{"compound": "Rh(CO)4 + CHF3 abstraction channel of the gas-phase RhH(CO)4 + CF3 reaction", "method": "PW6B95-D3(BJ)//ωB97X-D3(BJ)", "remark": "the same calculation in ωB97M-V missed its lab check on activation energies", "activation enthalpy at 298 K relative to the separated reactants on the doublet surface [kJ mol⁻¹]": -4.0}
{"compound": "C", "space_group": "Fd-3m", "system": "point defect S_C, charge -1, spin 1/2, about C2v symmetry, nucleus: C with 4 C at 1.53 to 1.56 Å, 3.07 Å from the atom with the most spin, mean of 4 alike", "method": "HSE06", "remark": "probably depends on the cell's size", "isotropic ¹³C hyperfine coupling constant [MHz]": 26.0, "axial component b of the carbon-13 hyperfine tensor (A∥ = a + 2b) [MHz]": 0.73, "net spin within the atom's Voronoi cell [electrons]": 0.008, "spin-up minus spin-down s occupation in the atom's PAW sphere [electrons]": 0.003, "PAW-sphere p spin population of the atom [electrons]": 0.003}
{"compound": "SiMe2(NMe2)2 adsorbed on amorphous HfO2 with 6.7 F per nm²", "system": "coverage 0.84 per nm², intact", "method": "r²SCAN+rVV10", "remark": "one small patch, and a learned potential made the glass; the surface is metastable, as it has a lower form", "substrate deformation energy E_def,sub [eV]": 0.60, "adsorbate distortion energy [eV]": 0.72, "interaction energy of the deformed adsorbate and surface [eV]": -3.32, "nonlocal correlation contribution to the adsorption energy (dispersion) [eV]": -0.79}
{"compound": "beta-Si3N4", "system": "point defect Sc_Si, charge state -1", "method": "HSE06 (partly with r²SCAN force constants) + T-matrix", "remark": "not checked against measurements; the defect's scattering is probably a little low; a charged defect's resonance can depend on the cell's size; this method makes the pure crystal's conductivity far too high", "frequency of the lowest phonon-scattering resonance, sharp or broad, determined from scattering phase shifts [THz]": 4.9}
{"compound": "HfAl2O5 in the amorphous state", "system": "reaction Al-O + HCl → Al-Cl + H-O of one molecule with one Al-O bond, at one typical 1.8 Å bond of the attacked AlO5 unit, leaving O shared by 2 Al and 1 Hf, its other bonds at 101° and 103° to this one", "method": "r²SCAN+rVV10", "remark": "a learned potential made the glass; other bonds change too; the molecule falls apart with no barrier; the attacked bond doesn't fully break; includes a lasting rearrangement of the glass", "zero-point vibrational energy correction to the reaction energy (isolated molecule and bare glass as reactants) [eV]": 0.18}
{"compound": "ligand redistribution RuF5(g) + GeH4(g) → RuHF4(g) + GeH3F(g)", "method": "CCSD(T)//ωB97X-D3(BJ)", "remark": "not checked against measurements; its basis overbinds saddles with such heavy atoms, so the barrier is probably too low", "enthalpy of activation at 298 K relative to the separated reactants on the quartet path [kJ mol⁻¹]": -44.4}
{"compound": "NbP", "space_group": "I4_1md", "system": "NbAs-type, uniaxial tension along [001], other stress components relaxed", "method": "r²SCAN", "transverse strain perpendicular to the loading direction and to [100] at 30% tensile strain [%]": -5.8, "transverse strain perpendicular to the loading direction and to [100] at 32.5% tensile strain [%]": -6.1, "transverse strain perpendicular to the loading direction and to [100] at 35% tensile strain [%]": -6.4, "transverse strain perpendicular to the loading direction and to [100] at 37.5% tensile strain [%]": -6.8}
{"compound": "oxygen vacancy (V_O) in amorphous indium tungsten oxide with In:W = 5:1", "system": "EF at the CBM, referenced to ½O2", "method": "DD-PBE0", "remark": "a learned potential made the glass; not checked against measurements; single trapped electrons weren't searched, and may be lower in hybrids; at some sites another trap is over 1 eV lower", "std. dev. of formation energy over sites, q = 0 [eV]": 0.80}
{"compound": "antiparallel bilayer of CdI2-type CaBr2 midway between AbC AcB and AbC BaC stacking", "system": "stacking notation starts at the bottom, capitals mark anions", "method": "rev-vdW-DF2", "remark": "not checked against measurements; sensitive to the choice of valence shells", "relative energy ΔE (reference: AbC AcB stacking) [meV per unit cell]": 14.38, "d_int (distance between the layers' facing atomic planes) [Å]": 3.290}
{"compound": "bare amorphous Al2O3 substrate", "system": "surface Al atom (bonded to 4 O, and to Cl of the adsorbate; 1.0 Å below the adsorbate-free surface's top heavy atom) beside intact adsorbed TiCl4, surface concentration Γ = 0.90 nm⁻²", "method": "r²SCAN+rVV10", "remark": "one small patch, and a learned potential made the glass; at best metastable, as a reacted form is lower", "minimum Al–O bond length [Å]": 1.76, "longest Al–O bond length [Å]": 2.00, "Al–Cl bond length to the adsorbate [Å]": 2.31}
{"compound": "rhombohedral perovskite LaAlO3", "system": "point defect In_La", "method": "r²SCAN with HSE06 band edges", "ZPL (h⁺ capture at q = -2) [eV]": 3.54, "reorganisation energy λ for hole capture by a centre of charge -2 [eV]": 0.91, "mean phonon energy ħω for hole capture at q = -2 [meV]": 60, "lower bound to the Huang-Rhys S factor for hole capture at a centre in charge state -2": 15.1, "classical barrier ΔEb for non-radiative hole capture in the -2 charge state [eV]": 1.89, "emission linewidth at 300 K for hole capture by the -2 charge state [eV]": 0.61}
{"compound": "the reaction Rh(MeCp)(chd)* → Rh(chd)* + (MeCp)* on Rh(211) precovered with 7.9 NH per nm²", "system": "1.78 nm² cell, chd: 1,3-cyclohexadiene", "method": "optB88-vdW//rev-vdW-DF2", "remark": "the same calculation in rev-vdW-DF2 missed its lab check on clean surfaces' barriers; getting through the layer probably has a higher barrier", "reaction barrier measured from the adsorbed reactant [eV]": 0.90, "TS energy vs. gas-phase reactant [eV]": -0.32}
{"compound": "rock salt AlN with P on 2.08% of the anion sites", "system": "no external stress, supercell composition Al48PN47", "method": "PBEsol", "remark": "not checked against measurements", "unit-cell parameter a [Å]": 4.072}
{"compound": "SiC(CH3)(NCH3)2* → Me-amd* + Si* on the Ni(111) surface", "system": "Me-amd: N,N'-dimethylacetamidinate", "method": "optB88-vdW//rev-vdW-DF2", "remark": "not checked against measurements", "reaction energy relative to isolated adsorbed species, without coadsorbate interactions [eV]": -1.63}
{"compound": "adlayer of RuCp on Al/Ru-terminated RuAl(110)", "system": "simulation cell of 1.01 nm² in the surface plane", "method": "optB88-vdW//rev-vdW-DF2", "remark": "not checked against measurements", "adsorbate formation energy averaged over the layer, 1.0 nm⁻², with chemical potentials set by Ru(s), CH4(g) and H2(g) [eV]": 4.86, "adsorbate formation energy averaged over the layer, 2.0 nm⁻², with chemical potentials set by Ru(s), CH4(g) and H2(g) [eV]": 4.89, "adsorbate formation energy averaged over the layer, 3.0 nm⁻², with chemical potentials set by Ru(s), CH4(g) and H2(g) [eV]": 4.98, "adsorbate formation energy averaged over the layer, 3.9 nm⁻², with chemical potentials set by Ru(s), CH4(g) and H2(g) [eV]": 5.00}
{"compound": "amorphous InGaZnO4 with 6.9 OH per nm²", "system": "band of the rock of CH3 bonded to Al (2 modes per cell) at the reacting site before the step O-AlMe(OiPr)* + H2O → O-Al(OH)(OiPr)* + CH4 (earlier: AlMe2(OiPr) monomer binds at O-H and loses Me as CH4), 1.2 nm² cell", "method": "PBEsol", "remark": "not checked against measurements; one small patch, and a learned potential made the glass; rough, from few k-points", "IR intensity per cell summed over both in-plane directions [km/mol]": 150}
{"compound": "gaseous WO(NH2)2F2", "method": "ωB97X-D3(BJ)", "dipole moment [D]": 3.12}
{"compound": "hydrogen-passivated Si(100)-2×1 surface with one hydrogen atom on each dimer atom", "system": "etch step H2O2(g) → H2O (near the surface, with no covalent bond to it) + O (on the site's neighbour Si and a further Si), with the surface's Si-Si parted (the first reaction of H2O2 near the C-Si back bond of (*Si)2(*SiH)CH; C in place of the reacting Si atom), periodic slab with a lateral area of 1.18 nm²", "method": "HSE06-D3(BJ)//r²SCAN+rVV10 with a ωB97M-V cluster correction", "remark": "not checked against measurements", "binding energy of the reactant to the surface (negative if bound) [eV]": -0.36, "E(product) − E(separated reactants) [eV]": -5.76}
{"compound": "4H-SiC", "system": "(C_Si + O_C) complex, 4H polytype, charge +1, Cs symmetry, local vibrational mode: the highest of 3, mostly of atoms other than the defect's C and O, in a phonon gap", "method": "RPBE at r²SCAN's lattice", "remark": "its lab check passed, but had no case like this", "mode frequency (harmonic) [cm⁻¹]": 711}
{"compound": "(10-10) surface of AlN with one NH2 group bonded to each outermost aluminum and one hydrogen atom to each outermost nitrogen", "system": "band of the wag of NH2 bonded to Al (the lower in wavenumber of 2 such; 2 modes per cell) at the reacting site before the step N-H* + N-Hf(NH2)3* → (N)2Hf(NH2)2* + NH3 (earlier: HfCl4 binds at N-H and loses Cl as HCl, then NH3 replaces the grafted group's Cl with NH2, releasing HCl (three times)), lateral cell size 0.9 nm²", "method": "r²SCAN+rVV10", "assigned motion's contribution to the vibrational band [%]": 30}
{"compound": "gas-phase conversion of Mo(NH2)F5 to Mo(NH2)2F4 via protonolysis by NH3 with release of HF", "method": "transition-state theory with Eckart tunneling on PW6B95-D3(BJ)//ωB97X-D3(BJ)", "remark": "the same calculation in ωB97M-V missed its lab check on rates", "log₁₀ of the rate coefficient in cm³ molecule⁻¹ s⁻¹ at 100 °C in the high-pressure limit": -20.2, "log₁₀ of the rate coefficient in cm³ molecule⁻¹ s⁻¹ at 200 °C in the high-pressure limit": -19.0, "log₁₀ of the rate coefficient in cm³ molecule⁻¹ s⁻¹ at 300 °C in the high-pressure limit": -18.1, "log₁₀ of the rate coefficient in cm³ molecule⁻¹ s⁻¹ at 400 °C in the high-pressure limit": -17.5}
{"compound": "hydroxylated wurtzite ZnO(0001), with 5.6 bridging OH per nm²", "system": "reaction OH* + EtOH → OEt* + H2O (surface group's replacement), 1.08 nm² cell", "method": "rev-vdW-DF2//r²SCAN+rVV10", "remark": "not checked against measurements; a more strongly bound state lies off this path; the polar slab has an unscreened field", "binding energy before reaction (negative if bound) [eV]": -0.91}
{"compound": "gaseous WO(OMe)2", "system": "name: dimethoxooxotungsten", "method": "binary-encounter-Bethe (BEB) theory on G0W0 levels//ωB97X-D3(BJ)", "remark": "not checked against measurements", "total electron ionization cross section at 50 eV [Å²]": 15.4, "total electron ionization cross section at 70 eV [Å²]": 16.5, "total electron ionization cross section at 100 eV [Å²]": 16.3, "total electron ionization cross section at 200 eV [Å²]": 13.4, "total electron ionization cross section at 500 eV [Å²]": 8.08, "total electron ionization cross section at 1000 eV [Å²]": 4.96}
{"compound": "TiO2 (anatase, 16 f.u.) with Ti partially replaced by 1 Be and 1 W", "system": "lowest-energy config. found, stress σ = 0, s.g. P1, ideal anatase axes a ≤ b", "method": "PBEsol", "remark": "the same calculation in r2SCAN+rVV10 missed its lab check; the cell is polar, so this may be a frozen ferroelectric's response", "a-axis soft-mode frequency [cm⁻¹]": 195, "wavenumber of the soft transverse optical phonon polarised along b [cm⁻¹]": 240, "c-axis soft-mode frequency [cm⁻¹]": 313, "soft-mode fraction of the ionic dielectric constant along a": 0.13, "soft-mode fraction of the ionic dielectric constant along b": 0.19, "relative contribution of the soft mode to the lattice dielectric constant along c": 0.18}